adsorbed HCOOH on bare Ir(111), non-dissociative adsorption, θ = 0.98 nm⁻² by r2SCAN+rVV10 → shortest adsorbate–surface O–Ir distance 2.16 Å, maximum change in C–O bond length upon adsorption -0.048 Å, maximum change in O–H bond length upon adsorption 0.037 Å, maximum change in C–H bond length upon adsorption -0.005 Å
hydroxylated α-cristobalite SiO$_{2}$(101) with 4.9 single silanols per nm², reaction O-Hf(NEtMe)3* + tBuOH → O-Hf(NEtMe)2(OtBu)* + HNEtMe (co-reactant's ligand exchange; following O-H* + Hf(NEtMe)4 → O-Hf(NEtMe)3* + HNEtMe; the grafted Hf is bonded to one O and one OH of the surface), 1.63 nm² surface cell by ωB97M-V//r2SCAN+rVV10 (remark: not checked against measurements) → E$_{ads}$ before reaction (negative = bound) -0.91 eV, reaction energy from separated reactants to separated products -0.51 eV, reaction energy for the lowest-energy site found, between separated reactants and separated products -0.86 eV, energy of reaction from isolated reactants to adsorbed products, before any product desorbs -1.36 eV, desorption energy E$_{des}$ (gaseous product) 0.85 eV
amorphous In-Ga-Zn oxide (In:Ga:Zn = 5:1:3), O atom (bonded to 3 In and 1 Zn; 3.17 Å from the defect) at an O vacancy holding one H (charge +1; as H on metal; the missing O was bonded to 3 In and 1 Zn; nearest metals In at 1.9 Å, In at 2.5 Å, In at 2.5 Å, Zn at 2.6 Å and In at 3.3 Å) by HSE06 on r2SCAN geometries (remark: such values missed their lab check; a learned potential made the glass; includes a lasting rearrangement of the glass) → ¹⁷O C_Q 3.57 MHz
W native oxide, modeled as a-WO$_{3}$ with 4.1 OH/nm², tricarbonyl(trimethylenemethane)ruthenium adsorbed on a full inhibitor layer of acetic acid (bound by AcOH + OH* → C2H3O2* + H2O; 3.4 per nm²), less one molecule per cell,, 1.46 nm² supercell by transition-state theory on HSE06-D3(BJ)//r2SCAN+rVV10 (remark: not checked against measurements; one patch of a glass that a learned potential made; with estimated vibrations) → Arrhenius E$_{a}$ for molecular desorption at 250 °C 0.79 eV, lg(k$_{des}$/s⁻¹), molecular desorption, T = 150 °C 8.2, lg(k$_{des}$/s⁻¹), molecular desorption, T = 250 °C 10.0, lg(k$_{des}$/s⁻¹), molecular desorption, T = 350 °C 11.2
the gas-phase dissociative electron attachment e⁻ + Si(O)HMe → Si(O)Me⁻ + H by r2SCAN-D4//ωB97X-D3(BJ) (remark: not checked against measurements) → thermochemical threshold E$_{th}$(0 K) 1.72 eV
step in which adsorbed Ru(CH₃)F₄ and adsorbed H react to give adsorbed RuF₄ and adsorbed CH₄ on Ru(0001) by harmonic transition-state theory on rev-vdW-DF2 (remark: this method missed its lab check on barriers) → log10 of the forward rate constant in s⁻¹ at 200 °C, per site at unit coverages -2.2, log10 of the forward rate constant in s⁻¹ at 300 °C, per site at unit coverages 0.6, log10 of the forward rate constant in s⁻¹ at 400 °C, per site at unit coverages 2.5, common logarithm of the rate constant of the back reaction in s⁻¹ per site, at 300 °C and unit coverages -1.2
a-InGaZnO$_{4}$ (cooling rate 270 K/ps), O atom (bonded to 3 In and 1 Ga; to 2 In and 1 Ga without the defect; 2.53 Å from the defect) at an O vacancy holding one H (charge -1; as H on metal; the missing O was bonded to 1 In, 1 Ga and 2 Zn; nearest metals Zn at 1.7 Å, Zn at 1.8 Å, Ga at 1.8 Å, In at 2.6 Å and Zn at 3.3 Å) by r²SCAN (remark: such values missed their lab check; a learned potential made the glass; it may ionize in a larger cell; metals trap two of the electrons, and in HSE06 such forms are almost never as stable as charge +1) → ¹⁷O C_Q 3.79 MHz, electric field gradient asymmetry parameter 0.49
interstitial H near the interface of orthorhombic Hf0.5Zr0.5O2(100) on amorphous SiO2, 2.7 Å into the amorphous SiO2 from interface 2, bonded to 1 O at charge +1, bonded to 1 Si + 1 Zr at charge -1 by TASK (remark: one site in one model; its depth differs with its charge; the same calculation in HSE06 missed its lab check) → effective correlation energy U (negative for negative-U behavior), charge state 0 -4.08 eV